DFT results

crystal  system  method  remark  stable charge across the gap of Si0.5Ge0.5 [e]
Ge dangling bond (backed by two Si and one Ge) with added H near the interface of SiO2 on relaxed Si0.5Ge0.5(001)  at a depth of 0.5 Å in the Si0.5Ge0.5 from interface 2  HISS  one site in one model; shallow levels aren't counted; a lower structure may be missing  0.00